germanium–osmium neutral-atom pair in isolation, unrestricted formalism, lowest electronic state obtained
functional: scalar-relativistic Hartree-Fock
remark: unlike r2SCAN's
net number of unpaired electrons at 1.2 Å: 2
net number of unpaired electrons at 1.3 Å: 2